AgCoRhF6 in P312
functional: HSE
max. atomic spin moment ms: 2.639 μ_B
median optical excitation energy: 9.689 eV

CuSnO₂ in Imma
functional: r²SCAN+D3(BJ)
remark: not the ground state
max. atomic spin moment ms: 0.645 μ_B

VO2 in Cmcm, +2.25% biaxial strain in the (001) plane, other dimensions held
functional: HSE
max. atomic spin moment ms: 1.832 μ_B

rubidium tetrachloromanganate(II) in I4/mmm
functional: DFT-LDA
max. atomic spin moment ms: 4.237 μ_B
E_MAE (easy axis > 0): -0.004 meV per atom
Ku: -0.024 MJ/m³
orbital contribution to the magnetic moment of the most magnetic element: 0.006 μ_B
experimental value: ordered moment = 4.4 μB (tetragonal, for Mn, 4.2 K)

CrSbF₆ in R3̄
functional: GGA-PBEsol
max. atomic spin moment ms: 2.709 μ_B

hexagonal terbium(III) oxide, +1% biaxial strain in the (0001) plane
functional: r²SCAN
max. atomic spin moment ms: 5.837 μ_B
E_strained − E_unstrained: 2.200 meV per atom
mean in-plane normal stress in the tension-positive convention: 2.730 GPa

NpCl3 in P63/m, +1.5% uniaxial strain along [0001]
functional: GGA-PBEsol
max. atomic spin moment ms: 3.933 μ_B
E_strained − E_unstrained: 0.674 meV per atom
uniaxial normal stress (compression negative): 0.634 GPa

potassium manganese chloride in Pm3̄m, -2% biaxial strain in the (111) plane
functional: HSE
max. atomic spin moment ms: 4.556 μ_B
E_strained − E_unstrained: 3.885 meV per atom
mean in-plane normal stress in the tension-positive convention: -1.245 GPa
experimental value: unstrained KMnCl3 (β, Pnma): ordered moment = 3.78 μB (for Mn, spiral magnetic structure)